Simulation summary

monoclinic SrLi2Rb2F7 (C2/m) by r2SCAN meta-GGA -> hole eff. mass (b direction) 3.3 mₑ, effective mass of holes in the c direction 4.0 mₑ
AlS (P63/mmc) by r²SCAN+rVV10 -> electron DOS effective mass 1.2 mₑ, conduction-band effective DOS at room temperature 3.4e+19 cm⁻³, CB1–CB2 separation 0.24 eV, effective hole mass 0.76 mₑ, hole DOS mass m_dh 3.2 mₑ, VB effective density of states at room temperature 1.4e+20 cm⁻³
Pd8SbAs2 (C2/m) by r2SCAN meta-GGA -> reflectivity at 450 nm 44 %, reflectivity at 550 nm 53 %, reflectivity at 633 nm 54 %, reflectivity at 650 nm 54 %
CsTaN2 (I-42d) by r2SCAN meta-GGA -> E_form -1.13 eV/atom
monoclinic PdIBr (P21/c) by r²SCAN+rVV10 -> EFG V_zz (I) -66.3 ×10²¹ V/m², electric field gradient asymmetry η at the iodine nucleus 0.28, I NQCC (absolute value) 1104 MHz, highest zero-field quadrupole resonance frequency of the I nuclei 326 MHz, EFG V_zz (Br) -36.7 ×10²¹ V/m², electric field gradient asymmetry η at the bromine nucleus 0.38
tetragonal In16Fe3Sc4 (P4/mmm) by r2SCAN meta-GGA -> first-neighbor distance r(Fe–In) 2.52 Å, first-neighbor distance r(In–In) 2.93 Å, first-neighbor distance r(Sc–In) 3.19 Å
HfZrNb14 (Cmmm) by r2SCAN meta-GGA -> L* value 78, colour parameter a* 3, CIE b* 1, C* 3
rhombohedral Sc8OS3 (R-3m) by r2SCAN meta-GGA -> electronic density of states at the Fermi level N(E_F) 0.65 per eV per atom
Fe2Pd8Ag (C2/m) by r2SCAN meta-GGA -> average net Bader charge per Fe atom 0.83 e, average net Bader charge per Pd atom -0.22 e, average net Bader charge per Ag atom 0.12 e
tetragonal PdCoBa2N (P4/mmm) by r2SCAN meta-GGA -> mean atoms-in-molecules (AIM) basin volume for Ba 25.7 Å3, mean atoms-in-molecules (AIM) basin volume for Co 18.7 Å3, mean atoms-in-molecules (AIM) basin volume for Pd 32.1 Å3, mean atoms-in-molecules (AIM) basin volume for N 14.4 Å3
orthorhombic Au5CuSc6 (Cmmm) by r2SCAN meta-GGA -> interband contribution to ε_2 at 3 eV 7.6, interband contribution to ε_2 at 5 eV 8.1
monoclinic Rb2Ge2Se5 (C2/c) by HSE06 hybrid DFT -> calculated direct gap E_g^dir 2.57 eV, calculated electronic band gap E_g with SOC included 2.55 eV
C7H3Br2N (C2/m) by r²SCAN+rVV10 shifted to the HSE06 gap -> long-wavelength limit of the optical refractive index n_∞ 1.88, ion-clamped dielectric constant 3.54, n(589 nm) 1.94, Δn(λ → ∞) 0.469, optical birefringence at 589 nm 0.530, ν_d 20
monoclinic AlCoLa3 (C2/m) by r2SCAN meta-GGA -> bandwidth of hyperbolic dispersion 0.00 eV, mean interband ε″ (800–2500 nm) 42
hexagonal SnPtEr (P-62m) by r2SCAN meta-GGA -> Er 5d PDOS at E_F (states/eV/Er atom) 0.34, Pt 5d PDOS at E_F (states/eV/Pt atom) 0.14, Sn 5s PDOS at E_F (states/eV/Sn atom) 0.026, Sn 5p PDOS at E_F (states/eV/Sn atom) 0.17
triclinic C12H10Cu3I3N6 (P-1) by r²SCAN+rVV10 -> electron effective mass along an axis tilted 15 degrees from [1−10] 4.1 mₑ, electron effective mass along an axis tilted 21 degrees from [111] 8.2 mₑ, electron effective mass along an axis tilted 21 degrees from [11−1] 30 mₑ